First-principles data

Calculations on Sr3La4O9 [Cc] with r²SCAN yield an elastic tensor component C44 of 51.4 GPa, an elastic tensor component C55 of 43.1 GPa, an elastic tensor component C66 of 38.8 GPa, an elastic tensor component C15 of -2.7 GPa, an elastic tensor component C25 of -3.1 GPa and an elastic tensor component C35 of 1.7 GPa.

Calculations on Co5MgY12 [Immm] with r²SCAN yield a largest local spin moment inside an integration sphere of 1.50 μ_B.